{"compound": "vacuum-separated Hf0.5Zr0.5O2 (001) slab containing 6 cation layers and constructed from the monoclinic structure (space group P21/c)", "system": "Hf and Zr in alternate planes, with 1 NH3 taken up on each face per 27 Å² cell", "method": "r2SCAN+rVV10", "remark": "not checked against measurements; sensitive to the arrangement of H", "⟨d(OH–cation)⟩ for OH shared by 2 cations (lower-vacuum-level surface) [Å]": 2.16, "⟨q_Bader⟩ for OH coordinated by 2 cations on the lower-E_vac surface [e]": -0.71}
{"compound": "slab model of the orthorhombic Pca21 HfO2 (111) surface (free-standing, 2 cation layers)", "system": "polar axis c, with 4 H2O taken up on each face and 1 × (H⁺ taken off on the positive face and H⁺ added on the negative face) per 45 Å² cell", "method": "r2SCAN+rVV10", "remark": "not checked against measurements", "d_avg(OH–cation) for 2-fold coordination at the positive polar surface [Å]": 2.17, "Bader charge averaged over OH species bonded to 2 cations at the surface with positive bound charge [e]": -0.69, "average length of the bond from H2O to its 1 coordinating metal ion at the positive polar termination [Å]": 2.28, "average Bader charge of H2O coordinated to 1 cation on the positively polarized surface [e]": -0.01}